Computed values

1. α-lithium aluminate, (10-10)-oriented surface, thickness t = 8.2 Å: DFT-PBE avg. NN distance r_NN 1.874 Å, separation of the film's two opposite outermost atomic planes 7.477 Å, minimum distance between any two atoms 1.788 Å
2. SrSi₂ (strontium disilicide) [P4₃32, #212], (001)-oriented surface, thickness t = 6.5 Å: DFT-r2SCAN avg. NN distance r_NN 2.625 Å, separation of the film's two opposite outermost atomic planes 5.189 Å, minimum distance between any two atoms 2.336 Å
3. AlGaAs₂, film with its surfaces parallel to the (11-20) planes, thickness ≈ 8 Å, indexed as {110} in the underlying cubic cell, P substituted for the outermost As: DFT-PBEsol avg. NN distance r_NN 2.375 Å, vertical distance between the top and bottom atoms 6.229 Å, nearest-neighbour separation between a substitutional atom and the host film 2.353 Å
4. TaTiC₂ [R-3m, #166], (10-10)-oriented surface, thickness t = 3.6 Å: DFT-PBEsol avg. NN distance r_NN 2.053 Å, separation of the film's two opposite outermost atomic planes 2.311 Å, minimum distance between any two atoms 2.038 Å
5. TiHfN₂ [P-3m1, #164], (10-10)-oriented surface, thickness t = 10.7 Å: DFT-PBE avg. NN distance r_NN 2.155 Å, separation of the film's two opposite outermost atomic planes 9.246 Å, minimum distance between any two atoms 2.076 Å
6. W (tungsten), (110)-oriented surface, thickness t = 13.4 Å: DFT-PBEsol avg. NN distance r_NN 2.688 Å, separation of the film's two opposite outermost atomic planes 11.01 Å, minimum distance between any two atoms 2.665 Å
7. rock-salt tin antimonide [Fm-3m, #225], (110)-oriented surface, thickness t = 8.6 Å: DFT-PBEsol avg. NN distance r_NN 2.920 Å, separation of the film's two opposite outermost atomic planes 7.416 Å, minimum distance between any two atoms 2.903 Å
8. GeSi₂C₂Sn [Imm2, #44], (100)-oriented surface, thickness t = 6.2 Å: DFT-PBEsol avg. NN distance r_NN 1.991 Å, separation of the film's two opposite outermost atomic planes 5.117 Å, minimum distance between any two atoms 1.770 Å
9. MoVN₂ [P-6m2, #187], (11-20)-oriented surface, thickness t = 6.9 Å: DFT-PBEsol avg. NN distance r_NN 2.007 Å, separation of the film's two opposite outermost atomic planes 5.545 Å, minimum distance between any two atoms 1.898 Å
10. ZnCdTe₂ [R3m, #160], (11-20)-oriented surface, thickness t = 4.5 Å: DFT-PBE avg. NN distance r_NN 2.645 Å, separation of the film's two opposite outermost atomic planes 2.929 Å, minimum distance between any two atoms 2.591 Å
11. SnO (tin monoxide) [Pmn2₁, #31], 2D sheet, 1-layer-thick film: r2SCAN+rVV10 avg. NN distance r_NN 2.112 Å, vertical distance between the top and bottom atoms 2.642 Å, cell length a 3.328 Å
12. CoIrSi₂ [Pmc2₁, #26], (010)-oriented surface, thickness t = 6.2 Å: DFT-PBE avg. NN distance r_NN 2.274 Å, separation of the film's two opposite outermost atomic planes 5.115 Å, minimum distance between any two atoms 2.266 Å
13. HgCd₂MgSe₄ [Cm, #8], (010)-oriented surface, thickness t = 4.3 Å: DFT-PBEsol avg. NN distance r_NN 2.545 Å, separation of the film's two opposite outermost atomic planes 2.707 Å, minimum distance between any two atoms 2.510 Å
14. t-zirconia, (100)-oriented surface, thickness t = 5.4 Å: DFT-PBE avg. NN distance r_NN 2.063 Å, separation of the film's two opposite outermost atomic planes 4.009 Å, minimum distance between any two atoms 2.022 Å
15. ordoñezite (zinc antimonate), (100)-oriented surface, thickness t = 9.4 Å: DFT-PBEsol avg. NN distance r_NN 1.972 Å, separation of the film's two opposite outermost atomic planes 9.290 Å, minimum distance between any two atoms 1.895 Å
16. AgAu₄, film with its surfaces parallel to the (001) planes, t_film ≈ 7 Å, surface ∥ parent {110}_cubic: DFT-PBE (remark: doubtful) avg. NN distance r_NN 2.847 Å
17. SnGeSeTe [R3m, #160], (11-20)-oriented surface, thickness t = 8.4 Å: DFT-PBEsol avg. NN distance r_NN 2.679 Å, separation of the film's two opposite outermost atomic planes 6.448 Å, minimum distance between any two atoms 2.581 Å
18. rock-salt zirconium carbide, (001)-oriented surface, thickness t = 9.3 Å: DFT-r2SCAN avg. NN distance r_NN 2.299 Å, separation of the film's two opposite outermost atomic planes 7.011 Å, minimum distance between any two atoms 2.257 Å
19. Bi2SeTe2 [R3m], sheet, 1 layer: PBE+D3(BJ) avg. NN distance r_NN 3.014 Å, vertical distance between the top and bottom atoms 7.444 Å, cell length a 4.269 Å
20. YCo2Ge2 [I4/mmm], (100) surface, 3.9 Å film: DFT-PBEsol avg. NN distance r_NN 2.388 Å, separation of the film's two opposite outermost atomic planes 2.776 Å, minimum distance between any two atoms 2.328 Å
21. WSSe [P-3m1, #164], 2D sheet, 4 monolayers: r2SCAN+D3(BJ) avg. NN distance r_NN 2.450 Å, vertical distance between the top and bottom atoms 22.32 Å, avg. interlayer spacing 6.344 Å
22. WC-type niobium nitride [P-6m2, #187], (11-20)-oriented surface, thickness t = 5.9 Å: DFT-PBE avg. NN distance r_NN 2.119 Å, separation of the film's two opposite outermost atomic planes 4.231 Å, minimum distance between any two atoms 2.057 Å
23. CuAl₂ [P-3m1, #164], (10-10)-oriented surface, thickness t = 10.0 Å: DFT-PBE avg. NN distance r_NN 2.511 Å, separation of the film's two opposite outermost atomic planes 8.771 Å, minimum distance between any two atoms 2.485 Å
24. AlGa₂PAs₂ [Imm2, #44], (010)-oriented surface, thickness t = 12.0 Å: DFT-PBE avg. NN distance r_NN 2.412 Å, separation of the film's two opposite outermost atomic planes 10.46 Å, minimum distance between any two atoms 2.360 Å
25. CaF₂ (calcium fluoride) [Fm-3m, #225], (111)-oriented surface, thickness t = 6.3 Å: DFT-PBEsol avg. NN distance r_NN 2.328 Å, separation of the film's two opposite outermost atomic planes 4.706 Å, minimum distance between any two atoms 2.314 Å
26. MoP₄ (molybdenum tetraphosphide) [C2/c, #15], (001)-oriented surface, thickness t = 5.4 Å: DFT-PBEsol avg. NN distance r_NN 2.225 Å, separation of the film's two opposite outermost atomic planes 3.801 Å, minimum distance between any two atoms 2.185 Å
27. hexagonal GST124 [R-3m, #166], (10-11)-oriented surface, thickness t = 3.7 Å: DFT-PBE avg. NN distance r_NN 2.918 Å, separation of the film's two opposite outermost atomic planes 3.944 Å, minimum distance between any two atoms 2.875 Å
28. Sc3InAlN5 [Imm2], (010) surface, 6.8 Å film: DFT-PBE avg. NN distance r_NN 2.182 Å, separation of the film's two opposite outermost atomic planes 4.585 Å, minimum distance between any two atoms 2.050 Å
29. HgGeNAs [P3m1, #156], (11-20)-oriented surface, thickness t = 5.8 Å: DFT-PBE avg. NN distance r_NN 2.058 Å, separation of the film's two opposite outermost atomic planes 4.442 Å, minimum distance between any two atoms 1.751 Å
30. wurtzite-derived magnesium germanium nitride, (100)-oriented surface, thickness t = 13.7 Å: DFT-PBEsol avg. NN distance r_NN 1.877 Å, separation of the film's two opposite outermost atomic planes 12.11 Å, minimum distance between any two atoms 1.757 Å
31. Ga₃SbS₄ [I4/mmm, #139], (100)-oriented surface, thickness t = 11.0 Å: DFT-PBE avg. NN distance r_NN 2.568 Å, separation of the film's two opposite outermost atomic planes 8.251 Å, minimum distance between any two atoms 2.492 Å
32. PdIrGe [P4/nmm, #129], (100)-oriented surface, thickness t = 7.7 Å: DFT-PBEsol avg. NN distance r_NN 2.468 Å, separation of the film's two opposite outermost atomic planes 5.944 Å, minimum distance between any two atoms 2.442 Å